Computed values

a-InGaO (In:Ga = 1:2), In atom (bonded to 6 O at 2.09 to 2.39 Å), non-defective cell, melt-quench realization 4 by r²SCAN (remark: such values missed their lab check, which had only other elements; a learned potential made the glass) => ¹¹⁵In NMR quadrupolar coupling parameter C_Q 226 MHz, electric field gradient asymmetry parameter 0.54
a-InGaZnO (In:Ga:Zn = 2:3:1), In atom (bonded to 6 O at 2.11 to 2.24 Å), non-defective cell, melt-quench realization 6 by r²SCAN (remark: such values missed their lab check, which had only other elements; a learned potential made the glass) => ¹¹⁵In NMR quadrupolar coupling parameter C_Q -114 MHz, electric field gradient asymmetry parameter 0.53
a-InGaO (In:Ga = 2:1), In atom (with a share of the trapped electrons; neighbours O at 2.20, 2.22, 2.27, 2.30 and 2.44 Å; nearest metal Ga at 2.93 Å; 2.07 Å from the defect) at an O vacancy (charge 0; the missing O was bonded to 1 In and 2 Ga; nearest metals Ga at 1.5 Å, In at 2.1 Å, Ga at 2.1 Å, In at 3.0 Å and In at 3.5 Å) by r²SCAN (remark: such values missed their lab check, which had only other elements; a learned potential made the glass) => ¹¹⁵In NMR quadrupolar coupling parameter C_Q 159 MHz, electric field gradient asymmetry parameter 0.51
a-InZnO (In:Zn = 5:1), In atom (bonded to 5 O; to 6 O without the defect; 3.68 Å from the defect) at interstitial H (charge -1; as H on metal; nearest metals In at 1.9 Å, In at 2.0 Å, In at 2.9 Å, In at 3.1 Å and In at 3.3 Å) by HSE06 on r2SCAN geometries (remark: such values missed their lab check, which had only other elements; a learned potential made the glass; usually not the lowest form at this charge; includes a lasting rearrangement of the glass) => ¹¹⁵In NMR quadrupolar coupling parameter C_Q 371 MHz
InGaZnO4 in the amorphous phase, In atom (neighbours O at 2.11, 2.13, 2.17 and 2.23 Å; H at 1.79 Å; nearest metal Zn at 3.02 Å; 1.79 Å from the defect) at an O vacancy with one H 2.3 Å away (charge -1; as H on metal; the missing O was bonded to 3 In and 1 Ga; the metals nearest to the vacant site are In at 1.9 Å, In at 1.9 Å, Ga at 2.1 Å, In at 2.6 Å and Ga at 3.6 Å) by LAK on r2SCAN geometries (remark: such values missed their lab check, which had only other elements; a learned potential made the glass; it may ionize in a larger cell; metals trap two of the electrons, and in HSE06 such forms are almost never as stable as charge +1) => ¹¹⁵In NMR quadrupolar coupling parameter C_Q 242 MHz, electric field gradient asymmetry parameter 0.78
In2O3 in the amorphous phase, In atom (bonded to 6 O; 3.94 Å from the defect) at an O vacancy (charge +2; the missing O was bonded to 3 In; nearest metals In at 2.2 Å, In at 2.4 Å, In at 2.6 Å, In at 3.0 Å and In at 3.4 Å) by LAK on r2SCAN geometries (remark: such values missed their lab check, which had only other elements; a learned potential made the glass) => ¹¹⁵In NMR quadrupolar coupling parameter C_Q -189 MHz
amorphous In-Ga-Zn oxide (In:Ga:Zn = 3:1:1), In atom (bonded to 5 O; 3.51 Å from the defect) at an O vacancy (charge +2; the missing O was bonded to 2 In and 1 Ga; nearest metals Ga at 2.1 Å, In at 2.2 Å, In at 2.3 Å, In at 3.2 Å and Zn at 3.3 Å) by r²SCAN (remark: such values missed their lab check, which had only other elements; a learned potential made the glass; includes a lasting rearrangement of the glass) => ¹¹⁵In NMR quadrupolar coupling parameter C_Q -255 MHz, electric field gradient asymmetry parameter 0.44
a-InGaZnO (In:Ga:Zn = 4:1:1), In atom (bonded to 6 O; 3.90 Å from the defect) at an O vacancy holding one H (charge -1; as H on metal; the missing O was bonded to 1 In and 2 Ga; nearest metals Ga at 1.6 Å, In at 1.7 Å, Ga at 2.1 Å, In at 3.5 Å and In at 3.6 Å) by LAK on r2SCAN geometries (remark: such values missed their lab check, which had only other elements; a learned potential made the glass; it may ionize in a larger cell; metals trap two of the electrons, and in HSE06 such forms are almost never as stable as charge +1) => ¹¹⁵In NMR quadrupolar coupling parameter C_Q -212 MHz
amorphous In-Ga-Zn oxide (In:Ga:Zn = 5:1:3), In atom (with a share of the trapped electrons; neighbours O at 2.07, 2.10, 2.26 and 2.29 Å; nearest metal In at 2.83 Å; 1.98 Å from the defect) at an O vacancy holding one H (charge -1; as H on metal; the missing O was bonded to 2 In and 2 Zn; nearest metals In at 1.7 Å, In at 2.0 Å, Zn at 2.3 Å, Zn at 2.9 Å and Ga at 3.6 Å) by HSE06 on r2SCAN geometries (remark: such values missed their lab check, which had only other elements; a learned potential made the glass; it may ionize in a larger cell; metals trap two of the electrons, and in HSE06 such forms are almost never as stable as charge +1) => ¹¹⁵In NMR quadrupolar coupling parameter C_Q -285 MHz, electric field gradient asymmetry parameter 0.60
a-InZnO (In:Zn = 1:2), In atom (bonded to 5 O at 2.11 to 2.19 Å), non-defective cell, melt-quench realization 7 by r²SCAN (remark: such values missed their lab check, which had only other elements; a learned potential made the glass) => ¹¹⁵In NMR quadrupolar coupling parameter C_Q 167 MHz, electric field gradient asymmetry parameter 0.67
a-InGaZnO (In:Ga:Zn = 2:1:2), In atom (bonded to 4 O and 1 H; to 4 O without the defect; 1.94 Å from the defect) at an O vacancy holding one H (charge +1; as H on metal; the missing O was bonded to 2 In and 1 Ga; nearest metals In at 2.0 Å, Ga at 2.0 Å, In at 2.1 Å, Ga at 3.2 Å and Zn at 3.6 Å) by r²SCAN (remark: such values missed their lab check, which had only other elements; a learned potential made the glass; includes a lasting rearrangement of the glass) => ¹¹⁵In NMR quadrupolar coupling parameter C_Q 273 MHz, electric field gradient asymmetry parameter 0.72
amorphous In-Ga-Zn oxide (In:Ga:Zn = 10:1:1), In atom (bonded to 5 O; 3.00 Å from the defect) at an O vacancy holding two H (charge +2; as one H on metal and a hydroxyl; the missing O was bonded to 3 In and 1 Ga; nearest metals Ga at 1.8 Å, In at 2.2 Å, In at 2.5 Å, In at 2.8 Å and In at 3.6 Å) by LAK on r2SCAN geometries (remark: such values missed their lab check, which had only other elements; a learned potential made the glass; includes a lasting rearrangement of the glass) => ¹¹⁵In NMR quadrupolar coupling parameter C_Q -239 MHz
a-InZnO (In:Zn = 1:1), In atom (bonded to 5 O; to 6 O without the defect; 2.83 Å from the defect) at an O vacancy with one H 2.0 Å away (charge -1; as H on metal; the missing O was bonded to 3 In and 1 Zn; the metals nearest to the vacant site are Zn at 1.5 Å, In at 2.0 Å, In at 2.3 Å, In at 2.8 Å and In at 3.0 Å) by LAK on r2SCAN geometries (remark: such values missed their lab check, which had only other elements; a learned potential made the glass; it may ionize in a larger cell; metals trap two of the electrons, and in HSE06 such forms are almost never as stable as charge +1) => ¹¹⁵In NMR quadrupolar coupling parameter C_Q 178 MHz
a-InZnO (In:Zn = 2:1), In atom (bonded to 5 O; 3.56 Å from the defect) at an O vacancy holding two H (charge +2; as one H on metal and a hydroxyl; the missing O was bonded to 3 In and 1 Zn; nearest metals In at 2.1 Å, In at 2.1 Å, In at 2.6 Å, Zn at 2.9 Å and In at 3.2 Å) by LAK on r2SCAN geometries (remark: such values missed their lab check, which had only other elements; a learned potential made the glass) => ¹¹⁵In NMR quadrupolar coupling parameter C_Q 254 MHz
amorphous In-Ga-Zn oxide (In:Ga:Zn = 1:3:6), In atom (bonded to 5 O; to 6 O without the defect; 3.73 Å from the defect) at an O vacancy (charge 0; the missing O was bonded to 1 Ga and 3 Zn; nearest metals Zn at 1.4 Å, Ga at 1.6 Å, Zn at 2.4 Å, Zn at 2.6 Å and Zn at 3.3 Å) by LAK on r2SCAN geometries (remark: such values missed their lab check, which had only other elements; a learned potential made the glass; includes a lasting rearrangement of the glass; the sign means little, as η is near 1) => ¹¹⁵In NMR quadrupolar coupling parameter C_Q -199 MHz
a-InGaZnO (In:Ga:Zn = 2:1:3), In atom (with a share of the trapped electrons; neighbours O at 2.25, 2.27, 2.31, 2.36 and 2.41 Å; nearest metal Zn at 3.03 Å; 1.91 Å from the defect) at an O vacancy (charge 0; the missing O was bonded to 3 In; nearest metals In at 1.9 Å, In at 2.0 Å, In at 2.6 Å, Ga at 2.7 Å and Ga at 3.2 Å) by r²SCAN (remark: such values missed their lab check, which had only other elements; a learned potential made the glass) => ¹¹⁵In NMR quadrupolar coupling parameter C_Q 150 MHz, electric field gradient asymmetry parameter 0.48